[constrained RPA (on r2SCAN's bands without spin)] SrRuO4 in I41/a, bands: r2scan: constrained-RPA on-site interaction U for the frontier d manifold = 3.3 eV, JH (cRPA, frontier d bands) = 0.22 eV, U/W (cRPA, frontier d bands) = 4.07, ratio (cost of electron transfer between two ions)/(orbital broadening by hopping) = 5.47
[constrained RPA (on r2SCAN's bands without spin)] BaRuTeO6 in P312, trigonal, bands: r2scan: constrained-RPA on-site interaction U for the frontier d manifold = 3.1 eV, JH (cRPA, frontier d bands) = 0.28 eV, U/W (cRPA, frontier d bands) = 2.52, ratio (cost of electron transfer between two ions)/(orbital broadening by hopping) = 3.35